Q: What does r2SCAN meta-GGA give for orthorhombic CaZn₃Si (Imma)?
A: The electron occupation of the 3d subshell per zinc atom is 10, the centroid of the occupied Zn 3d PDOS (E_F = 0) is -7.86 eV, the electron occupation of the 3p subshell per silicon atom is 4.2 and the centroid of the occupied Si 3p PDOS (E_F = 0) is -3.17 eV.

Q: What does r2SCAN meta-GGA give for rhombohedral K₂PbTeO₆ (R3)?
A: The electron occupation of the 5s subshell per tellurium atom is 0.8, the tellurium 5s band centre (filled states only, valence band top at zero) is -8.89 eV, the electron occupation of the 5p subshell per tellurium atom is 1.3, the tellurium 5p band centre (filled states only, valence band top at zero) is -4.48 eV, the electron occupation of the 2p subshell per oxygen atom is 5.0 and the oxygen 2p band centre (filled states only, valence band top at zero) is -1.72 eV.

Task: estimate the r2SCAN+U result for triclinic BaFeCr₂O₈ (P-1).
Answer: electron occupation of the 5p subshell per barium atom 5.9, barium 5p band centre (filled states only, valence band top at zero) -12.16 eV, electron occupation of the 3d subshell per iron atom 6.0, iron 3d band centre (filled states only, valence band top at zero) -3.87 eV, electron occupation of the 3d subshell per chromium atom 3.9 and chromium 3d band centre (filled states only, valence band top at zero) -5.51 eV

Q: What does r2SCAN+rVV10 give for Rb3Ca2PaTe6 (C2/m)?
A: The electron occupation of the 4p subshell per rubidium atom is 6.0, the rubidium 4p band centre (filled states only, valence band top at zero) is -10.67 eV, the electron occupation of the 6d subshell per protactinium atom is 2.8, the electron occupation of the 5f subshell per protactinium atom is 1.7, the protactinium 5f band centre (filled states only, valence band top at zero) is -0.52 eV and the electron occupation of the 5s subshell per tellurium atom is 1.8.

Task: estimate the r2SCAN+rVV10 result for monoclinic C₁₄H₈N₄S₂ (P2₁/c).
Answer: electron occupation of the 2p subshell per carbon atom 2.5, carbon 2p band centre (filled states only, valence band top at zero) -5.80 eV, electron occupation of the 1s subshell per hydrogen atom 0.6, hydrogen 1s band centre (filled states only, valence band top at zero) -6.77 eV, electron occupation of the 2p subshell per nitrogen atom 3.3 and nitrogen 2p band centre (filled states only, valence band top at zero) -4.19 eV

Task: estimate the r2SCAN+rVV10 result for triclinic C₆H₁₀N₁₈O₂ (P-1).
Answer: electron occupation of the 2p subshell per nitrogen atom 3.2 and nitrogen 2p band centre (filled states only, valence band top at zero) -5.19 eV

Q: What does r2SCAN+rVV10 give for monoclinic C₃₀H₃₂Cl₂Cu₂N₆O₂S₂ (C2/m)?
A: The electron occupation of the 3p subshell per chlorine atom is 5.7 and the chlorine 3p band centre (filled states only, valence band top at zero) is -3.51 eV.

Task: estimate the r2SCAN meta-GGA result for cubic Sc₂Rh₆P (Fm-3m).
Answer: electron occupation of the 3d subshell per scandium atom 1.7, centroid of the occupied Sc 3d PDOS (E_F = 0) -2.34 eV, electron occupation of the 4d subshell per rhodium atom 8.3, centroid of the occupied Rh 4d PDOS (E_F = 0) -2.71 eV, electron occupation of the 3p subshell per phosphorus atom 3.2 and centroid of the occupied P 3p PDOS (E_F = 0) -5.99 eV

Task: estimate the r2SCAN+U result for tetragonal Cs₂CaU₂O₇ (I4/mmm).
Answer: electron occupation of the 5p subshell per cesium atom 5.9, cesium 5p band centre (filled states only, valence band top at zero) -8.43 eV, electron occupation of the 6d subshell per uranium atom 1.7, uranium 6d band centre (filled states only, valence band top at zero) -4.11 eV, electron occupation of the 5f subshell per uranium atom 2.6 and uranium 5f band centre (filled states only, valence band top at zero) -1.62 eV

Task: estimate the r2SCAN meta-GGA result for monoclinic Re₄Si₇ (Cm).
Answer: electron occupation of the 5d subshell per rhenium atom 6.3, rhenium 5d band centre (filled states only, valence band top at zero) -3.43 eV, electron occupation of the 3p subshell per silicon atom 2.7 and silicon 3p band centre (filled states only, valence band top at zero) -5.16 eV

Q: What does r2SCAN meta-GGA give for Sr2ScPaO6 (P21/c)?
A: The electron occupation of the 2p subshell per oxygen atom is 4.9 and the oxygen 2p band centre (filled states only, valence band top at zero) is -1.63 eV.

Q: What does r2SCAN meta-GGA give for Y3ZnGa3 (C2/m)?
A: The electron occupation of the 4p subshell per gallium atom is 2.6 and the centroid of the occupied Ga 4p PDOS (E_F = 0) is -2.04 eV.

Task: estimate the r2SCAN meta-GGA result for Sr6CdZr(BO3)6 (R-3).
Answer: electron occupation of the 2p subshell per oxygen atom 5.1 and oxygen 2p band centre (filled states only, valence band top at zero) -2.37 eV

Q: What does r2SCAN meta-GGA give for hexagonal Ca₂MgRh₃ (P6₃/mmc)?
A: The electron occupation of the 4d subshell per rhodium atom is 8.7 and the centroid of the occupied Rh 4d PDOS (E_F = 0) is -1.92 eV.

Q: What does r2SCAN+rVV10 give for monoclinic Ba₆Bi₂P (P2₁/c)?
A: The electron occupation of the 3p subshell per phosphorus atom is 5.0 and the centroid of the occupied P 3p PDOS (E_F = 0) is -2.06 eV.

Task: estimate the r2SCAN meta-GGA result for tetragonal La₂CoGaC (P4/mmm).
Answer: electron occupation of the 5d subshell per lanthanum atom 2.1, centroid of the occupied La 5d PDOS (E_F = 0) -2.23 eV, electron occupation of the 4f subshell per lanthanum atom 0.2, centroid of the occupied La 4f PDOS (E_F = 0) -1.42 eV, electron occupation of the 3d subshell per cobalt atom 7.6 and centroid of the occupied Co 3d PDOS (E_F = 0) -2.45 eV